compound, case, method, remark, result
an extra S atom in amorphous TiN, "in one cell, at the most stable site, with nearby atoms Ti 2.43, Ti 2.46, Ti 2.47, Ti 2.48, Ti 2.52, Ti 2.59 Å away, without zero-point energy", PBEsol on rescaled r2SCAN geometries, "not checked against measurements; a site's energy may be too low, if the glass itself settled; a most stable site has a host atom moved to another place, and a lower one may have been missed; a learned potential made the glass", dissolution energy per atom from gaseous triplet S2 at the most stable site -3.18 eV
single F atom inserted into amorphous Ta75Si25, "ensemble average over cells, no zero-point contribution", PBEsol on rescaled r2SCAN geometries, "not checked against measurements; a most stable site has a host atom moved to another place, and a lower one may have been missed; a learned potential made the glass", energy change per atom on dissolving from F2 gas into the most stable site -2.20 eV